DFT results

Compound  Symmetry  Theory  Result
YPd8In2  #12  r2SCAN meta-GGA  minimum Pd–In interatomic distance 2.69 Å; shortest Pd–Pd bond length 2.73 Å; minimum Y–Pd interatomic distance 2.82 Å
C8H6N2O3S  #19  r²SCAN+rVV10  E above hull 471 meV atom⁻¹; E_coh 4.89 eV/atom; mass density 1.70 g/cm^3
Ta2WSi6  #21  r2SCAN meta-GGA  average volume per atom 14.0 Å^3/atom
SrMgAg5  #119  r2SCAN meta-GGA  computed Eg 0.00 eV